{"formula": "amorphous phase of In-Ga-Zn-O with 1:2:1 cation stoichiometry", "case": "O atom (bonded to 1 In, 1 Ga and 1 Zn; 2.78 Å from the defect) at interstitial H (charge -1; as H on metal; nearest metals Ga at 1.6 Å, Zn at 2.6 Å, Ga at 2.8 Å, Zn at 2.9 Å and In at 3.0 Å)", "xc": "r2SCAN", "remark": "not checked against measurements; a learned potential made the glass; usually not the lowest form at this charge; includes a lasting rearrangement of the glass; without the cell's charged background, about 0.2 eV higher per unit of positive charge; with the core hole its sign may differ", "initial-state O 1s binding energy relative to the average for oxygen in the defect-free film [eV]": -0.14, "O 1s binding energy shift in the initial-state approximation, relative to the same atom without the defect [eV]": -0.15}
{"formula": "gas-phase oxidative addition TaHCp2 + PH3 → TaH2(PH2)Cp2", "xc": "ωB97X-D3(BJ)", "Ta Hirshfeld charge (product) [e]": 0.29}
{"formula": "LaAlO3 glass", "case": "one Ar atom, at one cell's bottleneck, in a ring of 5 Al and 5 O atoms, centred 1.63 Å from the nearest atom of the undisturbed glass, closest contact Ar to O 2.51 Å, at the transition state", "xc": "r2SCAN+rVV10", "remark": "a learned potential made the glass; bonds of the glass change; one of the path's saddles is unconfirmed, so the barrier may be too low", "Bader atomic charge Q(Ar) [e]": -0.10, "maximum displacement d_max of any glass atom [angstrom]": 1.12, "deformation energy of the glass [eV]": 1.08}
{"formula": "La substituting for Nb in amorphous NbN", "case": "mean of the per-site values", "xc": "RPBE on r2SCAN geometries", "remark": "not checked against measurements; a learned potential made the glass", "energy of substitution with La and Nb chemical potentials taken from the bulk elements [eV]": 0.88}
{"formula": "cubic OsAl", "sg": "Pm-3m, no. 221", "case": "suspended 1.47 nm diameter [100]-oriented nanowire, 38 atoms/cell, cell formula Al19Os19", "xc": "RPBE on rescaled r2SCAN geometries", "remark": "this method missed its lab check on elements' work functions", "WF [eV]": 4.45}
{"formula": "single O vacancy in the near-interface region of an amorphous SiO2/(-201)-oriented β-Ga2O3 structure", "case": "0.9 Å into the β-Ga2O3 from interface 2, total charge +1, reaction: H in the O vacancy → the vacancy + H on a nearby anion", "xc": "HISS", "remark": "one path at one site in one model; the products have a lower arrangement; not checked against measurements", "reverse energy barrier [eV]": 0.58, "energy change of the reaction (products minus reactants) [eV]": 1.19}
{"formula": "HfSiO4", "sg": "I41/amd", "case": "B on Si's site next to La on Hf's site, in its lowest form at each charge", "xc": "DD-r2SCAN", "remark": "the supercell may bias an open shell's anisotropy; not checked against measurements", "dE_f/dε_∥ ((001) biaxial strain, tension positive, charge state -1, EF = E_VBM) [meV/%]": -210, "strain sensitivity of the defect formation energy under [100] uniaxial tensile stress, signed minimum over orientations (q = -1, Fermi level at VBM) [meV/%]": -104, "max. dE_f/dε over orientations (uniaxial stress ∥ [100], tensile ε > 0, q = -1, EF = E_VBM) [meV/%]": -95}
{"formula": "amorphous In-Zn oxide (In:Zn = 5:1)", "case": "O atom (bonded to 3 In and 1 Zn; 2.87 Å from the defect) at interstitial H (charge -1; as H on metal; nearest metals In at 1.9 Å, In at 2.0 Å, In at 2.8 Å, Zn at 3.0 Å and In at 3.2 Å)", "xc": "LAK on r2SCAN geometries", "remark": "such values missed their lab check; a learned potential made the glass; usually not the lowest form at this charge; includes a lasting rearrangement of the glass", "oxygen-17 quadrupolar coupling C_Q [MHz]": -1.40}
{"formula": "V_Si near the polar-face nitrided SiO2–4H-SiC interface", "case": "1.3 Å into the 4H-SiC from interface 2, the C face, (000-1), of 4H-SiC against nitrided SiO2, at a site bonded to 2 C + 2 N, Fermi level at the VBM of 4H-SiC, against Si", "xc": "r2SCAN", "remark": "one site in one model; not checked against measurements", "formation energy (q = -3) [eV]": 11.84, "formation energy (q = -4) [eV]": 15.40}
{"formula": "gas-phase protolysis Co(Me-amd)2 + HI → Co(Me-amd)I + HMe-amd", "case": "HMe-amd: N,N'-dimethylacetamidine, Me-amd: N,N'-dimethylacetamidinate", "xc": "r2SCAN-D4//ωB97X-D3(BJ)", "remark": "the same calculation in ωB97M-V missed its lab check on transition metals' reaction enthalpies", "reaction enthalpy ΔHr (298 K) [kJ mol⁻¹]": -55.9}
{"formula": "Si–O bond cleavage in Si(OSiH3)(OH)F-OSiH3 (a cluster model of SiO2) by H2PO4⁻ in aqueous solution", "case": "associative attack at 1 molar etchant, with 3 more water molecules included explicitly", "xc": "PBE0-D3(BJ)/SMD//B3LYP-D4", "remark": "this method missed its lab check; the change with temperature is unreliable", "log10 of the per-bond transition state theory rate in s⁻¹ at 80 °C in 1 M etchant": 6.0, "log10 of the per-bond transition state theory rate in s⁻¹ at 160 °C in 1 M etchant": 5.3}
{"formula": "cubic NbC", "sg": "Fm-3m, no. 225", "case": "Ge diffusion by exchange with a vacancy, substituting for Nb, as a complex with a vacant Nb site", "xc": "PBEsol on r2SCAN geometries", "remark": "the same calculation in r2SCAN missed its lab check; the ideal crystal is unstable in this method", "Ea for diffusion at constant cv [eV]": 4.50}